When MgO (Fm-3m) is measured, a = 4.21 Å (rock-salt, 298 K) and the density is 3.6 g/cm³ (periclase, 298 K). At the PBE level, magnesium monoxide shows a lattice parameter a of 4.247 Å, a density ρ of 3.495 g cm⁻³, a mean nearest-neighbour distance of 2.123 Å, a minimum distance from Mg to its nearest neighbors of 2.123 Å and a longest center-to-vertex distance in the Mg coordination polyhedron of 2.123 Å. At the PBE level, orthorhombic B2 C4 Cr4 Mn19 in Imm2 shows a lattice parameter a of 7.374 Å, a lattice parameter b of 10.50 Å and a cell length c of 7.367 Å. According to PBEsol, rhombohedral Al1 Ga2 O6 Sc1 in R3 has a lattice parameter a of 5.025 Å, a cell length c of 13.60 Å, a density ρ of 5.149 g cm⁻³ and a mean nearest-neighbour distance of 1.926 Å. According to PBE, tetragonal Ba3 Hf1 O9 Ti2 in P4mm has a lattice parameter a of 4.087 Å, a cell length c of 12.33 Å, a density ρ of 6.693 g cm⁻³, a mean nearest-neighbour distance of 2.156 Å, a minimum distance from Hf to its nearest neighbors of 2.041 Å and a longest center-to-vertex distance in the Hf coordination polyhedron of 2.294 Å. According to PBE, hexagonal ordered Ta0.5Nb0.5C in P-6m2 has a lattice parameter a of 3.144 Å, a cell length c of 10.73 Å, a density ρ of 10.78 g cm⁻³, a mean nearest-neighbour distance of 2.226 Å, a minimum distance from Ta to its nearest neighbors of 2.192 Å and a longest center-to-vertex distance in the Ta coordination polyhedron of 2.318 Å. According to rev-vdW-DF2, tetragonal Mg1 S2 Sn1 in P4mm (1 GPa) has a lattice parameter a of 4.884 Å, a cell length c of 3.927 Å, a density ρ of 3.672 g cm⁻³, a mean nearest-neighbour distance of 2.545 Å and an avg. NN distance at the Mg site (4 neighbors) of 2.462 Å. At the PBE+U level, trigonal Cr1 La1 O6 Se1 in P-31c shows a lattice parameter a of 5.092 Å and a cell length c of 10.36 Å. According to PBE+D3(BJ), rhombohedral ordered GaSe0.75S0.25 in R3m (under biaxial strain of -1.6% in the (0001) plane) has a lattice parameter a of 3.669 Å, a cell length c of 47.54 Å, a density ρ of 4.925 g cm⁻³, a mean nearest-neighbour distance of 2.424 Å, a minimum distance from Se to its nearest neighbors of 2.447 Å and a longest center-to-vertex distance in the Se coordination polyhedron of 2.448 Å. At the PBE level, trigonal ordered Sr0.5Ca0.5CuSb in P-3m1 (+2% uniaxial strain parallel to [0001]) shows a lattice parameter a of 4.498 Å, a cell length c of 8.729 Å, a density ρ of 5.411 g cm⁻³, a mean nearest-neighbour distance of 2.856 Å, a minimum distance from Ca to its nearest neighbors of 3.290 Å and a longest center-to-vertex distance in the Ca coordination polyhedron of 3.331 Å. At the PBE+D3(BJ) level, hexagonal ordered AlSe0.5S0.5 in P-6m2 (4 GPa) shows a lattice parameter a of 3.562 Å, a cell length c of 15.18 Å, a density ρ of 3.285 g cm⁻³, a mean nearest-neighbour distance of 2.350 Å, a minimum distance from Al to its nearest neighbors of 2.304 Å and a longest center-to-vertex distance in the Al coordination polyhedron of 2.532 Å. At the PBE level, orthorhombic Bi4 Fe3 Tm3 in Fdd2 shows a lattice parameter a of 13.78 Å, a lattice parameter b of 13.94 Å and a cell length c of 9.816 Å. At the PBE level, monoclinic As1 Nb1 O10 Ta2 in Pm (15 GPa) shows a lattice parameter a of 3.807 Å, a lattice parameter b of 3.697 Å, a cell length c of 12.56 Å, a density ρ of 6.479 g cm⁻³, a mean nearest-neighbour distance of 1.834 Å and a minimum distance from Nb to its nearest neighbors of 1.808 Å.